Calculated properties

wurtzite GaN (P6_3mc, no. 186), (Sc(Ga)–V(N)) defect complex, charge -1, spin 1, about Cs symmetry, nucleus: Ga with 4 N at 1.94 to 1.95 Å, 5.08 Å from the atom with the most spin / r2SCAN on HSE06 geometries (remark: the ground state is unsure; the sign means little, as η is near 1) / ⁶⁹Ga quadrupolar coupling constant C_Q -1.80 MHz
β-Ga2O3 (C2/m), Tc on Ga's site, charge +1, spin 3/2, on the Ga site with 6 O at a mean 2.00 Å, about Cs symmetry, nucleus: Ga with 4 O at 1.82 to 1.89 Å, 3.45 Å from the atom with the most spin, mean of 2 alike / DD-PBE0 on HSE06 geometries / ⁶⁹Ga quadrupolar coupling constant C_Q 21.0 MHz / local spin population from Voronoi analysis 0.003 electrons